Calculated properties

r2SCAN ΔSCF on r2SCAN+rVV10 geometries gives a C atom (bonded to 3 H and C; one of 2 alike) of intact adsorbed AlMe2(OiPr) on bare m-HfO2(-111) surface (coverage 0.76 per nm²) (remark: its lab check passed, but had no case like this) a C 1s core-level binding energy (CLBE, from the surface's pre-adsorption vacuum level, aligned to one measured peak) of 289.92 eV. r2SCAN ΔSCF on r2SCAN+rVV10 geometries predicts that a C atom (in a molecule with no bond to the surface; bonded to 3 H and N; one of 6 alike) of intact adsorbed ZrCp(NMe2)3 on α-cristobalite SiO2(101) surface with 4.9 single silanol groups per nm² (coverage 0.61 per nm²) (remark: its lab check passed, but had no case like this; at best metastable, as a reacted form is lower) has a C 1s core-level binding energy (CLBE, from the surface's pre-adsorption vacuum level, aligned to one measured peak) of 290.89 eV.